Simulation summary

r²SCAN+rVV10 gives the band of the O-H stretch of OH bonded to Si (one mode per cell) at the reacting site before the step Hf-O-H* + HfCl4 → Hf-O-HfCl3* + HCl (earlier: HfCl4 binds at O-H and loses Cl as HCl, then H2O replaces the grafted group's Cl with OH, releasing HCl (three times)) on hydroxylated α-cristobalite SiO2(101) (single silanols, 4.9 OH/nm²) (1.6 nm² cell) (remark: such values missed their lab check in r2SCAN+rVV10) a vibrational frequency in the harmonic approximation of 3795 cm-1, a fundamental frequency in the Morse oscillator model of 3608 cm-1 and a harmonic wavenumber after deuteration (H → D) of 2763 cm-1.